DFT results

r2SCAN+rVV10 gives one chlorine atom on suspended monolayer 1H-WSe₂ with a single top-side selenium vacancy (final site for approach from above) a largest antiparallel local magnetic moment (magnitude, within the PAW sphere) of 0.09 Bohr magnetons and a largest per-atom magnetic moment, absolute size within its PAW sphere of 0.33 Bohr magnetons.